Within rev-vdW-DF2, WSe2 (2H, freestanding monolayer, 2% biaxial compression) with P in place of one Se atom (remark: depends on the cell's size; a carrier spreads over the cell; not checked against measurements) is found to have a formation energy when neutral (from black P and solid Se) of 1.30 eV.